Computed values

Q: What does PBEsol+SOC give for a (10-10) slab of trigonal Co2Ir2Ru (P-3m1) (thickness t = 4.6 Å)?
A: The surface energy per unit area is 3.17 J m-2.

Task: estimate the LDA result for a (100) slab of tetragonal LaNNiSi (P4/nmm) (thickness t = 9.5 Å) (remark: doubtful: it includes the strain energy of another functional's geometry).
Answer: surface energy per unit area 1.79 J m-2

Q: What does r2SCAN+SOC give for NbPd5 (C2/m)?
A: The N(E) within ~0.4 eV of EF is 0.745 states/eV per atom.

Task: estimate the SevenNet-l3i5 (machine-learned potential) result for tetragonal AlCuNi2 (I-4m2).
Answer: bulk modulus K 188 GPa

Task: estimate the optPBE-vdW result for a neutral palladium-on-phosphorus antisite in triclinic MgPPd3 (P-1) (30-site supercell, all Δμ = 0 relative to the elemental phases) (remark: doubtful: it includes the strain energy of another functional's geometry).
Answer: formation enthalpy 1.52 eV

Task: estimate the HSE result for gallium-site zinc in monoclinic AgGaSTe (Cc) (1-in-8 replacement).
Answer: substitution energy 0.89 eV

Q: What does HSE give for a neutral nitrogen vacancy in orthorhombic InN2Zr4 (Cmcm) (28 atoms/cell)?
A: The N(E) within ~0.4 eV of EF is 0.365 states/eV per atom.

Task: estimate the r²SCAN result for monoclinic HgSe8Zn7 (Pm).
Answer: calculated maximum bandgap in the neighbourhood of the Fermi energy 1.214 eV and calculated occupied-unoccupied gap 1.214 eV